## BiB3S6 (space group #176)
HSE06+D3 results
net magnetic moment: 0.00 μB/atom